Simulation summary

Compound	Space group	Method	Result
LaAg3Sb2S6	R3	hybrid DFT (HSE06)	calculated direct gap E<sub>g</sub>^dir 2.37 eV
zircon ThGeO<sub>4</sub>	-	DFT (r2SCAN)	self-trapping energy E<sub>ST</sub> of a hole 0.42 eV; hole polaron level above the VBM 1.66 eV